Simulation summary

rhombohedral Lu2OSeF2 (R-3m), on the lattice of La2OSeF2 / SevenNet-l3i5 (machine-learned potential) / lowest optical phonon at the zone centre (negative if imaginary): -87.54 cm⁻¹
orthorhombic TiZrHf2N4 (Pmmm) / MACE-MPA-0 (machine-learned potential) / lowest optical phonon at the zone centre (negative if imaginary): 93.42 cm⁻¹
SiO2 (C2), -1.6% biaxial strain in the (010) plane / Tersoff (force field) / lowest optical phonon at the zone centre (negative if imaginary): 55.64 cm⁻¹
hexagonal W2P3 (P-6m2) / optPBE-vdW / lowest optical phonon at the zone centre (negative if imaginary): 106.6 cm⁻¹
tetragonal Cu2AgI4 (P-42m) / GFN1-xTB (tight binding) / lowest optical phonon at the zone centre (negative if imaginary): 46.33 cm⁻¹
rhombohedral NiCoGeSi3 (R3m), +1.6% uniaxial strain along [0001] / r²SCAN / lowest optical phonon at the zone centre (negative if imaginary): 107.6 cm⁻¹
1T-VS2, -1.2% uniaxial strain along [11-20] / r2SCAN+D3(BJ) / lowest optical phonon at the zone centre (negative if imaginary): 144.8 cm⁻¹
monoclinic BeCsBrCl2 (Cc), -1.2% uniaxial strain along [100] / PBEsol / lowest optical phonon at the zone centre (negative if imaginary): 32.95 cm⁻¹ / mean electronic relative permittivity: 2.702 / long-wavelength refractive index (mean over directions): 1.644
AgAl3 (Pmmm), on the lattice of NiAl3 / r²SCAN / lowest optical phonon at the zone centre (negative if imaginary): 149.3 cm⁻¹
YSc3Al4Pb4 (Cm) / PBEsol / lowest optical phonon at the zone centre (negative if imaginary): 53.91 cm⁻¹
wolframite-type WMgO4, +1% biaxial strain in the (001) plane / r²SCAN / lowest optical phonon at the zone centre (negative if imaginary): 94.72 cm⁻¹
monoclinic NiCoZr2 (P2_1/m), +1% biaxial strain in the (001) plane / PBEsol / lowest optical phonon at the zone centre (negative if imaginary): 91.35 cm⁻¹